Calculated properties

Ir2NdGe2 (No. 129) / DFT (r2SCAN) / plasma frequency: 3.97 eV / rms Fermi velocity: 4.73 ×10⁵ m/s / resistivity times mean free path: 16.1 ×10⁻¹⁶ Ω m² / lowest plasma frequency: 2.12 eV / highest plasma frequency: 4.62 eV / resistivity times mean free path along best axis: 12.2 ×10⁻¹⁶ Ω m²
Mo9K2S11 (No. 167) / DFT (r2SCAN) / bulk modulus: 52 GPa
MoCoTeO6 (No. 18) / hybrid DFT (HSE06) / calculated band gap: 3.48 eV
SnScCuSe3 (No. 11) / DFT (r2SCAN) / energy of formation: -0.99 eV per atom